Simulation summary

clean Mo(110) surface, reaction [C4H9S]* + MoO2(acac)2 → acac* + [C4H9S]MoO2(acac) (MoO2(acac)2 = bis(acetylacetonato)dioxomolybdenum) at a full inhibitor layer of butanethiol (bound by BuSH → C4H9S* + ½ H2; 5.9 per nm²), less one molecule per cell,, A = 1.54 nm², P = 10 Pa by transition-state theory on r²SCAN+rVV10 (remark: not checked against measurements; from a constrained structure, not a true saddle; with estimated vibrations) => log10(ν / s⁻¹) of the reaction out of the adsorbed state at 250 °C 9.4, base-10 logarithm of the unimolecular rate constant from the adsorbed state in s⁻¹ at 250 °C -11.6
amorphous Si3N4 with 4.3 NH2 and 4.3 NH per 100 Å² of surface, methoxytrimethylsilane adsorbed, surface cell area 1.16 nm² by rev-vdW-DF2//r²SCAN+rVV10 (remark: not checked against measurements; one patch of a glass that a learned potential made; the slab has a lower form) => molecular ΔE_ads (negative for binding) -0.63 eV
hydrogenated amorphous silicon carbide (SiC:H) with 42% H (modelled as Si40C44H60), reaction Si-H + HF → Si-F + H2 of one molecule with one Si-H bond, at one 1.49 Å bond picked for a low transition state, with the attacked Si bonded to H at 1.49, C at 1.85, C at 1.93 and C at 1.97 Å, and the leaving H to 1 Si, before the molecule comes by r²SCAN+rVV10 (remark: the glass is a bond-switching model) => attacked-Si Bader charge 2.66 e, Bader charge q(H) of the leaving atom -0.67 e
HfF4(100), reaction HfI3* + F* + SiI4(g) → HfI4* + SiFI3(g) at a top Hf atom (originally bonded to 6 F), 1.52 nm² cell by HSE06-D3(BJ)//r²SCAN+rVV10 (remark: not checked against measurements) => reaction energy for uptake of the ligand 0.52 eV
entrance-channel complex of the gas-phase RuCl4 + CH3OH → Ru(CH3O)Cl3 + HCl protolysis, 2S+1 = 1 by ωB97X-D3(BJ) => hydrogen–chlorine distance for the bond that the reaction forms 2.63 Å, Mayer bond order (MBO) of the H–Cl bond created during the reaction 0.00
gas-phase reaction CH3CH(CH3)NH2 → CH3CHCH3 + NH2 by r²SCAN-D4//PBE0-D3(BJ) (remark: not checked against measurements) => 298 K enthalpy of reaction 320.7 kJ/mol
orthorhombic Lu3BC3 (Cmcm), crystal structure from r²SCAN, cell edges a, b, c in order of increasing length by r²SCAN + spin-orbit coupling + Boltzmann transport with a constant relaxation time (remark: the same calculation in r2SCAN missed its lab check on Hall coefficients for a constant mean free path) => initial slope dρ_H/dB of the ordinary Hall resistivity for B ∥ a at 295 K (negative if electron-like) -16.7 ×10⁻¹⁰ m³/C, low-field ordinary Hall constant at 295 K for a field applied along the b direction (positive if hole-like) -13.0 ×10⁻¹⁰ m³/C, normal Hall coefficient at 295 K in a weak magnetic field parallel to c (negative for n-type conduction) 29.9 ×10⁻¹⁰ m³/C, orientation-averaged normal Hall coefficient at 295 K (low field, negative for n-type conduction) 0.069 ×10⁻¹⁰ m³/C
interstitial H near the interface of ZrO2/SiO2 on Si(001), 6.5 Å into the Si from interface 1, the upper (001) face of Si against SiO2, bonded to 2 Si at charge +1, bonded to 1 Si at charge -1 by r²SCAN (remark: one site in one model; a metastable level in HSE06; its depth differs with its charge; the same calculation in HSE06 missed its lab check) => trap energy E_T − E_V for the +1/0 transition, referenced to the Si valence band 0.60 eV
SiO2 on Si0.75Ge0.25(001) biaxially strained to the Si lattice constant, Si atom (bonded to 2 Si at 2.35 to 2.36 Å and 1 Ge at 2.37 Å; 2.3 Å from the defect's centre; 3.4 Å into the Si0.75Ge0.25 from the interface) at a Si vacancy (charge -1; spin moment 1 μB; 4.8 Å into the Si0.75Ge0.25 from the interface) in a stack by HSE06 (remark: one small model of the interface; the alloy is an ordered stand-in) => IAO partial charge on Si in the ground state -0.07 e
tetragonal (P42/nmc) ZrO2 with Ca on 3.12% of the cation sites and compensating vacancies on 1.56% of the O sites, clamped to the polar phase's (111) plane at +3% biaxial strain, in its own lowest orientation, one quasi-random Zr31CaO63 cell by r²SCAN+rVV10 (remark: the tetragonal cell is distorted, and is tetragonal only on average) => volume per cation 34.76 Å^3, σ_in-plane, mean (+ tensile, − compressive) 4.6 GPa
clean RuAl(110) surface, Si atom (bonded to 3 H and N) of intact adsorbed SiH3(NMe2), 1.00 nm⁻² coverage by r²SCAN ΔSCF on r²SCAN+rVV10 geometries (remark: not checked against measurements; at best metastable, as a reacted form is lower) => core-level Si 2p3/2 binding-energy shift (relative to Si bonded to 3 H and N in gaseous SiH3(NMe2), after adding the adsorbate-free surface's work function) -0.74 eV, initial-state part of the Si 2p3/2 shift (relative to Si bonded to 3 H and N in gaseous SiH3(NMe2), after adding the adsorbate-free surface's work function) 1.46 eV, final-state (screening) part of the Si 2p3/2 shift (relative to Si bonded to 3 H and N in gaseous SiH3(NMe2), after adding the adsorbate-free surface's work function) -2.20 eV
amorphous Y2O3 film on amorphous SiO2, Y atom (bonded to 6 O at 2.17 to 2.40 Å; 5.4 Å into the amorphous Y2O3 from the interface) in a stack by HSE06 ΔSCF (remark: atoms' shifts narrowly missed their lab check; one small model of the interface) => Y 3d core-level shift with respect to the mean binding energy in the a-Y2O3 interior -0.38 eV